amorphous SiO₂ surface bearing 1.4 free OH groups per square nanometer, etch step (*O)2SiF2 + HF(g) + HF(g) → (*O)SiF3 + *OH + HF(g) (HF breaking the Si-O back bond, with a second HF as the proton's relay; once the site has reacted with 1 HF), at the Si that starts bonded to F at 1.58, F at 1.58, O at 1.59 and O at 1.60 Å, whose 1.60 Å bond breaks, 1.45 nm² cell; rev-vdW-DF2//r²SCAN+rVV10 (remark: not checked against measurements; a lower adsorbed state, with the proton already passed, may exist; one patch of a glass that a learned potential made; one site of one small amorphous model; the surface is metastable, as it has a lower form); co-adsorption energy of both molecules before reaction (negative if bound): -0.87 eV
amorphous 3:1:1 indium-gallium-zinc oxide, O atom (bonded to 2 In, 1 Ga and 1 Zn at 1.88 to 2.28 Å) (the lower in coupling of 2 such), defect-free, quenched sample 2; r²SCAN with semicore states (remark: such values missed their lab check; a learned potential made the glass); quadrupole coupling C_Q of ¹⁷O: -2.89 MHz
the gas-phase dissociation InCl2Br⁺ → InCl2 + Br⁺; ωB97M-V//ωB97X-D3(BJ) (remark: not checked against measurements); dissociation energy at 0 K: 4.25 eV
single Ir adatom at a close-packed step of fcc Co(100); transition-state theory on r²SCAN+rVV10 with RPBE's prefactor (remark: this method missed its lab check on barriers; the adatom is metastable, as it's lower once it enters or rearranges the surface); rate per path of hopping along the step's foot (25 °C): 9400 s⁻¹; rate per path of hopping along the step's foot (100 °C): 470000 s⁻¹; rate per path of hopping along the step's foot (250 °C): 4e+07 s⁻¹; rate per path of hopping along the step's foot (400 °C): 4.7e+08 s⁻¹
rearranged form of amorphous Al2O3 with OH, after replacing 3.6 OH per nm² by Br, reaction OH(surface) + 1/2 Br2(g) → Br(surface) + 1/2 O2(g) + 1/2 H2(g), 1.11 nm² cell; RPBE//r²SCAN+rVV10 (remark: not checked against measurements; a rebuilt layer, which a real surface needn't reach; one patch of a glass that a learned potential made); mean reaction energy (from zero up to this coverage): 1.76 eV
gaseous SiHMeCl2, name: dichloro(methyl)silane; ωB97M-V without VV10//ωB97X-D3(BJ) (remark: not checked against measurements); mean static electronic polarizability: 9.80 Å³
monoclinic HfO₂ (P2₁/c), Ag-for-Hf substitution, net spin 1 μB at charge 0 and 0 μB at charge -1; r2SCAN meta-GGA (remark: one charge is never the lowest (negative U); this method missed its lab check); transition level above valence band (0/-1): 0.40 eV; transition level below conduction band (0/-1): 4.18 eV
O-site N dopant in amorphous InGaZnO (In/Ga/Zn = 2/2/1), mean over sites; HSE06 (relaxed in HSE06) (remark: a learned potential made the glass; not checked against measurements, and a related check on crystals missed; the RPA puts such levels lower in energy); transition level below conduction band (+1/-1): 0.88 eV
Al in place of one Si atom in the top plane of the Si/Ti-terminated C54-TiSi2(131) surface, axes a < b < c; rev-vdW-DF2; height of Al above the clean surface's top atoms: 0.24 Å; displacement of Al from the lattice site: 0.27 Å; distance from Al to the nearest Ti: 2.61 Å; distance from Al to the nearest Si: 2.62 Å; Bader charge of Al: 0.35 e; largest displacement of a host atom: 0.07 Å
extra Bi atom in organosilicate glass (SiCOH), CH₂ bridge fraction 25%, charge +1, Fermi level at mid-gap, mean over cells' lowest sites; DD-PBE0 on r²SCAN geometries (remark: not checked against measurements; the glass is a bond-switching model); solution energy (against a free Bi atom): 0.74 eV
the reaction CH3CH2OH* + Cl* → CH3CH2O* + HCl* on Rh(111) precovered with 6.0 Cl per nm², 1.01 nm² cell; RPBE//rev-vdW-DF2 (remark: not checked against measurements); reaction energy (each species adsorbed separately): 1.19 eV
polar orthorhombic (Pca21) Hf0.5Zr0.5O2 with Ge on 3.12% of the cation sites and uncompensated vacancies on 1.56% of the O sites, stress-free, one quasi-random Zr16Hf15GeO63 cell; r²SCAN+rVV10; mean Bader charge of Ge: 1.37 e; mean Bader charge of Hf: 2.73 e; mean Bader charge of Zr: 2.69 e; mean Bader charge of O: -1.35 e
P-doped amorphous SiO2 (PSG) with eight Si atoms for every P atom (simulation cell Si₃₂P₄O₇₄), reaction Si-O + H2O → Si-OH + H-O of one molecule with one Si-O bond, at one 1.65 Å bond picked for a low product, with the attacked Si bonded to 4 O, and the leaving O to 1 P and 1 Si at an angle of 130° to the bond, before the molecule comes; r²SCAN+rVV10 (remark: the glass is a bond-switching model); Bader charge of the attacked Si: 3.27 e; Bader charge of the leaving O: -1.58 e
reaction Si(OH)₃-SiH₃ + NH₂O⁻ (Si-Si cleavage, aqueous, Si cluster model), 3 further explicit waters, etchant at 1 mol/L, associative path; LC-ωPBE-D3(BJ)/SMD//B3LYP-D4 (remark: this method missed its lab check); Gibbs energy of the product complex relative to the separated reactants (25 °C): -105.7 kJ/mol
(OH)_S defect in isolated 1L 1T-SnS₂; r²SCAN+rVV10 (remark: depends on the cell's size; not checked against measurements); formation energy when neutral (from O2 gas, H2 gas and α-S): -1.60 eV
amorphous oxide of Ga and Zn in the atomic ratio 1:1, O atom (neighbours Ga at 1.85 Å (which has 4 O), Zn at 1.98 Å (4 O), Zn at 2.05 Å (5 O); H at 2.24 Å; 2.24 Å from the defect) at interstitial H (charge 0; as H on metal; nearest metals Zn at 1.7 Å, Zn at 1.9 Å, Ga at 3.1 Å, Zn at 3.4 Å and Ga at 3.6 Å); r2SCAN meta-GGA (remark: a learned potential made the glass; the structure isn't a minimum in HSE06; this form is never the stable one in HSE06); net s spin on the atom (in its PAW sphere): 0.007 electrons; net p spin on the atom (in its PAW sphere): 0.179 electrons